DFT results

Formula	Symmetry	Functional	Remark	ΔHf [eV per atom]
niobium molybdenum lead germanide Nb₃Mo₃PbGe	R3	PBEsol	-	-0.1
RbRuO3	R-3m	LAK	doubtful: it includes the strain energy of another functional's geometry	-1.5
magnesium aluminum boride MgAlB₄	P6/mmm	PBEsol	-	-0.2
ordered ZrS₁.₂Te₀.₈	P3m1	PET-OMat-S (machine-learned potential)	doubtful: it includes the strain energy of another functional's geometry	-1.3
Zr2Rh2GaAl	P-6m2	HSE06	-	-0.9
Hg3Be2Se4Te	R3m	r2SCAN	-	-0.3
intermetallic Nb₂Ru₇	C2/m	PET-OMat-S (machine-learned potential)	-	0.0
RbHg4P3	R-3m	HSE06	doubtful: it includes the strain energy of another functional's geometry	0.0
B₂InN₄Sc	I4̄2m	LDA	-	-0.7
MgCdSe2	I-42d	PBEsol	-	-0.9
cobalt aluminum silicide Co₃Al₂Si	P3̄m1	PBEsol	-	-0.6
La2CuIrAs2O2	P-4m2	r2SCAN	-	-2.0
SnZnSe2	P3m1	vdW-DF-cx	doubtful: it includes the strain energy of another functional's geometry	-0.4
tin hafnium zirconium sulfide Sn₄HfZr₃S₁₂	Pm	MACE-MPA-0 (machine-learned potential)	-	-1.1
S₃SnTa₂Te₃	Cm	PET-MAD-S 1.6 (machine-learned potential)	doubtful: it includes the strain energy of another functional's geometry	-0.6
indium scandium thallium selenide InScTl₂Se₄	P2/m	PBEsol	-	-0.8
ReS₄Se₂Ta₂	P3m1	HSE06+D3(BJ)	doubtful	-0.9
intermetallic TaTi₂Cr₄Mo	Pmmm	MACE-MPA-0 (machine-learned potential)	-	0.1
Sr₂GaTaO₆ (strontium gallium tantalate)	I4/m	SevenNet-l3i5 (machine-learned potential)	-	-2.8
Mn4Hg2S5Se	P3m1	PET-OMat-S (machine-learned potential)	-	-0.4
strontium palladium zinc arsenide SrPdZnAs₂	I4̄m2	PET-MAD-S 1.6 (machine-learned potential)	-	-0.7
GeH₄ (germanium tetrahydride)	I4̄3m	LDA	-	0.1
intermetallic RuAg₄Cu₅	P3m1	PBEsol	-	0.2
HfPo	F4̄3m	PBEsol	-	0.7